First-principles data

* moly disilicide (MoSi2) (space group #139), (001) surface plane, outer planes as cut: Mo/Si/Si/Mo at depths of 0.0/1.3/2.6/3.9 Å, axes: 3.2 × 3.2 × 7.9 Å: r2SCAN+rVV10//rev-vdW-DF2 (remark: not checked against measurements) γ_surf (at mid-range chemical potentials) 4.6 J/m^2
* bcc-Mo Σ5 (001) twist grain boundary containing Ta, substituting for Mo, 1.01 solute atoms per nm²: LAK + Landauer transport (remark: the same calculation in r2SCAN missed its lab check on pure metals' clean boundaries; may not be converged) RA_doped − RA_clean 0.020 fΩ m², RA product 1.21 fΩ m², mean electron reflectance 59.0 %, ballistic Landauer conductance per unit area 0.4896 ×10¹⁵ S/m²
* antipolar orthorhombic (Pbca) ZrO2 with Ba on 3.12% of the cation sites and compensating vacancies on 1.56% of the O sites, clamped to the polar phase's (001) plane at 0% biaxial strain, in its own lowest orientation, one quasi-random Zr31BaO63 cell: r2SCAN+rVV10 effective coordination number of Ba 7.2, average bond length of Ba 2.621 Å, effective coordination number of Zr 6.7, average bond length of Zr 2.148 Å, effective coordination number of O 3.3, average bond length of O 2.147 Å
* gas-phase reaction SiMe3(vinyl) → SiMe3 + vinyl: a collision-limit estimate on ωB97M-V//PBE0-D3(BJ) (remark: not checked against measurements) maximum possible log10 k∞ at 200 °C, k∞ in s⁻¹ -27.9, maximum possible log10 k∞ at 300 °C, k∞ in s⁻¹ -19.7, maximum possible log10 k∞ at 400 °C, k∞ in s⁻¹ -13.9
* gaseous ZnEt2(PMe3), name: diethyl(trimethylphosphine)zinc: B2GP-PLYP-D3(BJ)//ωB97X-D3(BJ) (remark: not checked against measurements; the ion is at best metastable; a dipole-bound anion wouldn't show in this basis) adiabatic electron affinity (optimised anion fragmented but still loosely held together) -0.64 eV
* amorphous Si28B6P4O75 (BPSG, 3 B : 2 P : 14 Si), reaction P=O + NH3 → P(NH2)-OH of one molecule with one P=O bond, at one 1.45 Å bond picked as typical, with the attacked P bonded to O at 1.45, O at 1.56, O at 1.57 and O at 1.58 Å, and the double bond's O to 1 P: PBE0-D3(BJ) on r2SCAN+rVV10 geometries (remark: barely checked against measurements; the glass is a bond-switching model; probably about 0.2 eV too low, to judge by coupled cluster on molecules) reaction barrier measured from the free molecule and the empty glass 1.34 eV, barrier to reaction from the molecule's energetically most favourable state beside the bond 1.71 eV
* amorphous In-Ga-Zn oxide (In:Ga:Zn = 1:2:1), O atom (bonded to 1 Ga and 3 Zn; 3.54 Å from the defect) at an O vacancy holding one H (charge -1; as H on metal; the missing O was bonded to 1 In, 1 Ga and 1 Zn; nearest metals Ga at 1.7 Å, In at 2.1 Å, Zn at 2.5 Å, Ga at 2.9 Å and Ga at 3.1 Å): DFT-r2SCAN (remark: not checked against measurements; a learned potential made the glass; it may ionize in a larger cell; metals trap two of the electrons, and in HSE06 such forms are almost never as stable as charge +1; without the cell's charged background, about 0.2 eV higher per unit of positive charge; with the core hole its sign may differ) initial-state O 1s core-level shift (CLS) from the mean O binding energy in the defect-free film 0.47 eV, defect-induced initial-state shift in the O 1s binding energy of the same atom 0.14 eV
* amorphous In-Ga oxide (In:Ga = 3:1), In atom (bonded to 6 O; 3.36 Å from the defect) at interstitial H (charge -1; as H on metal; nearest metals In at 1.9 Å, In at 2.0 Å, In at 3.2 Å, In at 3.4 Å and In at 3.5 Å): LAK on r2SCAN geometries (remark: such values missed their lab check, which had only other elements; a learned potential made the glass; usually not the lowest form at this charge) indium-115 quadrupolar coupling C_Q 306 MHz
* H2 dissociation (H2* → 2 H*) on Ru(10-15) with 2.4 preadsorbed Cp ligands per nm², 1.69 nm² cell: r2SCAN+rVV10//rev-vdW-DF2 (remark: not checked against measurements; the search may have missed a lower arrangement of the layer) surface reaction energy ΔE, each adsorbate in its own cell -0.70 eV
* germanium (Ge) (space group #227), under a constant hydrostatic pressure of 8 GPa, in tension along [111], other stresses relaxed, stress and strain counted from the hydrostatic state: DFT-r2SCAN d_min(Ge–Ge) at peak stress (neighbor pairs of the unstrained lattice) 2.43 Å, length of the longest original Ge–Ge bond at the stress maximum 2.73 Å
* low-density a-InGaZnO4 model with ρ = 5.53 g·cm⁻³, O atom (bonded to 2 In, 1 Ga and 1 Zn; 3.73 Å from the defect) (the lower in coupling of 2 such) at interstitial H (charge +1; as a hydroxyl; nearest metals Zn at 2.3 Å, Zn at 2.4 Å, In at 2.5 Å, Ga at 2.7 Å and Ga at 3.4 Å): LAK on r2SCAN geometries (remark: such values missed their lab check; a learned potential made the glass) ¹⁷O C_Q 2.61 MHz
* tungstic oxide (WO3) (space group #14), interstitial C: DFT-HSE06 (remark: a lower state may be missing; this method missed its lab check on levels) ZPL energy for hole capture by the +3 charge state 2.48 eV, reorganization energy for hole capture by the q = +3 defect 0.57 eV, mean phonon energy Eph for capture of a hole by the +3 charge state 83 meV, classical NMP hole-capture barrier (initial charge state +3) 1.58 eV, luminescence band maximum for radiative capture of a hole by the defect with charge +3 1.91 eV, emission FWHM at 300 K for hole capture in charge state +3 0.53 eV
* interstitial Mo atom in organosilicate glass (SiCOH) with 25% CH2 bridges, charge 0, mean over cells: HSE06 on r2SCAN geometries (remark: not checked against measurements; the glass is a bond-switching model; an electronic state is unsure; a lower path may be missing) overall barrier to travel 10 Å from the most stable position 3.16 eV
* thermal Rh ALD on a Rh(111) substrate with RhCp(CO)2 as the precursor, HI as the first co-reactant and H2 as the second, doses: 10 Pa for 2 s then 100 Pa for 10 s then 100 Pa for 10 s, with 5 s purges: a mean-field microkinetic model on rev-vdW-DF2 (worse than guessing on published processes) (remark: this model missed its lab check; the model has no sink for the precursor's carbon, so any that stays limits growth; by-products leave only because the model's crowding weakens their binding; self-limited growth, with solid C favoured) net Rh growth per cycle at 100 °C 0.21 atoms/nm², net Rh growth per cycle at 200 °C 0.65 atoms/nm²
* Ag (space group Fm-3m), In-Rh pair (In on Ag's site and Rh on Ag's site), 108-site supercell: RPBE on rescaled r2SCAN geometries (remark: not checked against measurements; only an order of magnitude, with no vibrational entropy) base-10 logarithm of the mass-action constant for pair formation at 100 °C (dilute solution, concentrations per host atom) 3.4, base-10 logarithm of the mass-action constant for pair formation at 400 °C (dilute solution, concentrations per host atom) 2.4
* isolated Ar⁰–Re⁰ atom pair, lowest electronic state found, head-on collision, by centre-of-mass energy: scalar-relativistic Hartree-Fock (remark: not checked against measurements) minimum interatomic separation R_min in a collision at 300 eV 0.844 Å, minimum interatomic separation R_min in a collision at 1000 eV 0.603 Å, minimum interatomic separation R_min in a collision at 3000 eV 0.4261 Å
* gallium mononitride (GaN), H-vacancy pair (H_i–V_Ga), charge -1, spin 1/2, about C1 symmetry, nucleus: Ga with 4 N at 1.92 to 1.95 Å, 1.94 Å from the atom with the most spin: r2SCAN on HSE06 geometries site spin magnetisation (Voronoi-cell integration) -0.004 electrons
* gaseous Mo(NHSi(NH2)3)Cl4: ωB97M-V//ωB97X-V spin multiplicity of the ground state 2
* hydrogen-passivated Si(100)-2×1 surface with a single H on every dimer atom, N atom (in C3CoNO4; bonded to O and Co, and to Si of the surface) of reacted Co(CO)3(NO) (inserted into a surface Si-Si bond), coverage 0.85 per nm²: r2SCAN+rVV10 (remark: other products may be lower) r(N-O) 1.44 Å, r(N-Co) 1.78 Å, d(N–Si_surf) 1.78 Å, vertical offset Δz from the highest non-H atom of the pre-adsorption surface 1.2 Å
* bare wurtzite ZnO(10-10), ordered monolayer of the phosphonic acid C12H27O3P (R-PO(OH)2 → RPO3H* + H*, R = dodecyl, H* on a surface anion), 2.39 molecules per nm², 2 per cell: r2SCAN+rVV10 on rev-vdW-DF2 geometries (remark: not checked against measurements) ΔE_rxn per molecule (vs uncoated surface + gas, negative if favourable) -4.36 eV
* the gas-phase reaction CH3CH2SH + Si(OH)(OSiH3)3 → H2O + Si(OSiH3)3(SCH2CH3), second reactant: a molecular model of a lone silanol; surface modeled: silica: ωB97M-V//ωB97X-D3(BJ) (remark: not checked against measurements) activation enthalpy ΔH‡ at 298 K for the singlet pathway from isolated reactants 136.0 kJ/mol
* monoclinic (P21/c) ZrO2 with Ni on 9.38% of the cation sites and compensating vacancies on 4.69% of the O sites, stress-free, one quasi-random Zr29Ni3O61 cell: r2SCAN+rVV10 average Z*_Born(Ni) 2.18 e, average Z*_Born(Zr) 5.22 e, average Z*_Born(O) -2.59 e
* CuAl2 (space group I4/mcm), free-standing 0.57 nm thick (110) film, 5 atomic layers, both faces Al-terminated and cut 1.35 Å above the next Al layer, with 4.9 F atoms/nm² adsorbed in an ordered layer on the top face, 300 K, current along [001]: PBEsol on rescaled r2SCAN geometries (remark: not checked against measurements) ballistic conductance per unit width at E − EF = -0.2 eV 3.48 G₀/nm, ballistic conductance per unit width at E − EF = -0.1 eV 4.17 G₀/nm, ballistic conductance per unit width at E − EF = +0.1 eV 4.71 G₀/nm, ballistic conductance per unit width at E − EF = +0.2 eV 3.76 G₀/nm
* low quartz (silicon(IV) oxide), O-H pair (O_i–H_i), charge 0, spin 1/2, about C1 symmetry, nucleus: Si with 4 O at 1.60 to 1.64 Å, 2.68 Å from the atom with the most spin: DD-PBE0 on HSE06 geometries site spin magnetisation (Voronoi-cell integration) -0.005 electrons